Computed values

Ag<sub>5</sub>Cu<sub>4</sub> (space group I4mm, no. 107) by HSE12 → density of states within about 0.4 eV of the Fermi level 0.221 states/eV per atom
CaPdIn<sub>5</sub> (space group P4/mmm, no. 123), Sn at the In position (SnIn) (11-fold site), 1 in every 20 substituted by PBEsol → density of states within about 0.4 eV of the Fermi level 0.383 states/eV per atom
Sr<sub>2</sub>MgPd<sub>4</sub>Si<sub>3</sub> (space group P-4m2, no. 115), Pb at the Si position (PbSi) (4-fold site), 1 in every 12 substituted by optB88-vdW → density of states within about 0.4 eV of the Fermi level 0.512 states/eV per atom
Ni<sub>3</sub>Au<sub>2</sub>CuSn<sub>6</sub> (space group P-31m, no. 162) by HSE06 → density of states within about 0.4 eV of the Fermi level 0.336 states/eV per atom
Ni<sub>9</sub>AlGe<sub>2</sub> (space group P4/mmm, no. 123), neutral Al vacancy (VAl), 48-atom supercell by r²SCAN → density of states within about 0.4 eV of the Fermi level 0.635 states/eV per atom, spin polarisation near the Fermi level -38.99 %, net spin moment of the cell 8.308 μB, largest spin moment on one atom 0.491 μB
Mo2ReSnS8 (space group Cm), Sb substituting for Mo, 1 in 4 by rev-vdW-DF2 → density of states within about 0.4 eV of the Fermi level 0.245 states/eV per atom
Nb<sub>4</sub>GaC<sub>3</sub> (space group P6<sub>3</sub>/mmc, no. 194), Hf at the Nb position (HfNb) (3-fold site), x_Hf = 4.17% by vdW-DF-C09 → density of states within about 0.4 eV of the Fermi level 0.276 states/eV per atom
Fe2PdAl2B2 (space group Cmmm), neutral B vacancy, 35-atom cell by r²SCAN → density of states within about 0.4 eV of the Fermi level 0.359 states/eV per atom, spin polarisation near the Fermi level -5.19 %, largest spin moment on one atom 1.427 μB
Ge<sub>4</sub>Si<sub>5</sub>C<sub>3</sub> (space group P3m1, no. 156) by r²SCAN → density of states within about 0.4 eV of the Fermi level 0.146 states/eV per atom
Sn<sub>2</sub>Si<sub>7</sub>C<sub>3</sub> (space group Cm, no. 8) by vdW-DF2 → density of states within about 0.4 eV of the Fermi level 0.156 states/eV per atom
TiV<sub>3</sub>C<sub>2</sub>Ge<sub>2</sub> (space group P3m1, no. 156), As at the Ge position (As<sub>Ge</sub>) (6-fold site), 1 in every 8 substituted by r2SCAN+SOC → density of states within about 0.4 eV of the Fermi level 0.540 states/eV per atom
Rh<sub>3</sub>Zn (space group I4/mmm, no. 139), Hg at the Zn position (HgZn), 1 in every 8 substituted by HSE06 → density of states within about 0.4 eV of the Fermi level 0.545 states/eV per atom
Ti<sub>6</sub>Ta<sub>2</sub>Mo (space group P-3, no. 147), neutral antisite Ti on the Ta sublattice (TiTa), 27-atom supercell by MS-PBEl → density of states within about 0.4 eV of the Fermi level 1.101 states/eV per atom
Cr<sub>2</sub>Rh<sub>3</sub> (space group I4/mmm, no. 139), neutral He at an interstitial site (He<sub>i</sub>), 25-atom supercell by PBEsol → density of states within about 0.4 eV of the Fermi level 0.998 states/eV per atom
SrLaCu<sub>2</sub>As<sub>2</sub> (space group P-3m1, no. 164), Sc at the Sr position (ScSr), 1 in every 4 substituted by HISS → density of states within about 0.4 eV of the Fermi level 0.353 states/eV per atom
Sc<sub>2</sub>ZrPd<sub>3</sub> (space group P4/mmm, no. 123), neutral Zr vacancy (VZr), 24-atom supercell by r2SCAN+D3(BJ) → density of states within about 0.4 eV of the Fermi level 0.718 states/eV per atom